- Zn on Hf's site near the interface of amorphous HfO2 on amorphous In3GaZn2O8, 0.9 Å into the amorphous HfO2 from interface 2, at a site bonded to 8 O: hybrid DFT (HSE06) (remark: one site in one model; a metastable level; the glass itself may hold the carrier; includes a wider rearrangement of the stack; involves a charge at which the stack's own anions bond to each other; this method missed its lab check) defect level (+1/0) above E_V of a-In3GaZn2O8 0.82 eV, (+1/0) charge transition level below the CBM of amorphous In3GaZn2O8 1.45 eV, defect level (+1/0) above E_V of a-HfO2 0.77 eV, (+1/0) charge transition level below the CBM of amorphous HfO2 4.78 eV